{"compound": "MnP-type nickel monosilicide(001) surface", "space_group": "Pnma", "system": "8.3 Å thick film", "method": "MACE-MPA-0 (machine-learned potential)", "surface energy [J/m2]": 1.88}
{"compound": "CaZrF6 (calcium zirconium hexafluoride)", "space_group": "Cmme", "system": "neutral Ca_Zr defect, supercell of 32 atoms", "method": "r²SCAN50", "remark": "doubtful: the cell's symmetry or starting geometry may have kept it from a lower structure", "computed largest energy gap near the Fermi level [eV]": 8.093, "computed HOMO-LUMO energy gap ΔEHL [eV]": 2.564, "maximum local spin moment [μB]": 0.491}
{"compound": "LaSF (lanthanum sulfofluoride)", "space_group": "P-6m2", "system": "(11-20) surface, 12.3 Å thick film", "method": "DFT-LDA", "remark": "doubtful: it includes the strain energy of another functional's geometry", "surface energy [J/m2]": 1.07}
{"compound": "1T-HfS2", "space_group": "P-3m1", "system": "Mn substituting for Hf, 1 in 9", "method": "HSE06 hybrid DFT", "remark": "doubtful: it includes the strain energy of another functional's geometry", "substitutional energy [eV]": 4.10}